First-principles data

Task: estimate the PBE+D3(BJ) result for TaMoS4 (space group P-6m2, no. 187) (-1% biaxial strain in the (0001) plane).
Answer: density of electronic states g(E) within roughly 0.2 eV on either side of the Fermi level 0.386 states/eV per atom, strain energy 3.452 meV atom⁻¹ and average in-plane normal stress (+ tensile, − compressive) -2.829 GPa

Task: estimate the DFT-LDA result for an atomically thin sheet of VTe2 (remark: doubtful).
Answer: density of electronic states g(E) within roughly 0.2 eV on either side of the Fermi level 0.853 states/eV per atom and largest on-site spin moment 0.064 μ_B

Task: estimate the revPBE result for PdCo3Si4 (space group Pm, no. 6).
Answer: density of electronic states g(E) within roughly 0.2 eV on either side of the Fermi level 0.417 states/eV per atom

Q: What does GGA-PBEsol give for nickeline (NiAs)?
A: The density of electronic states g(E) within roughly 0.2 eV on either side of the Fermi level is 0.560 states/eV per atom and the average band velocity magnitude at E_F is 5.461 10⁵ m/s.

Q: What does r²SCAN give for Au2Cu2In (space group P3m1)?
A: The density of electronic states g(E) within roughly 0.2 eV on either side of the Fermi level is 0.274 states/eV per atom.

Task: estimate the GGA-PBEsol result for HgSiN2 (space group P3m1) (+2.4% biaxial strain in the (11-20) plane, other dimensions held) (remark: doubtful).
Answer: density of electronic states g(E) within roughly 0.2 eV on either side of the Fermi level 0.128 states/eV per atom

Q: What does rSCAN give for In3NAs2 (space group P3m1, no. 156)?
A: The density of electronic states g(E) within roughly 0.2 eV on either side of the Fermi level is 0.108 states/eV per atom.

Q: What does PBEsol+SOC give for D022 TaAl3 (space group I4/mmm)?
A: The density of electronic states g(E) within roughly 0.2 eV on either side of the Fermi level is 0.153 states/eV per atom and the average band velocity magnitude at E_F is 3.302 10⁵ m/s.

Task: estimate the WC result for Pd3Ni3GeSi2 (space group P-6, no. 174) (+1.6% biaxial strain in the (0001) plane).
Answer: density of electronic states g(E) within roughly 0.2 eV on either side of the Fermi level 0.241 states/eV per atom

Q: What does LAK give for ordered Sn0.25Ge0.75 (space group R3m, no. 160) (-1% biaxial strain in the (0001) plane) (remark: doubtful: the k-mesh, or the interpolation on it, may be too coarse)?
A: The density of electronic states g(E) within roughly 0.2 eV on either side of the Fermi level is 0.015 states/eV per atom.

Q: What does LAK give for Sr2NbTiO6 (space group P4/mmm)?
A: The density of electronic states g(E) within roughly 0.2 eV on either side of the Fermi level is 0.199 states/eV per atom.

Measurements on HoRu2Ge2 (I4/mmm) find an ordered moment of 6.6 μB (for Ho).
Task: estimate the PBEsol+U result for HoRu2Ge2 (space group I4/mmm).
Answer: density of electronic states g(E) within roughly 0.2 eV on either side of the Fermi level 0.532 states/eV per atom, near-E_F spin polarization -0.80 % and largest on-site spin moment 3.985 μ_B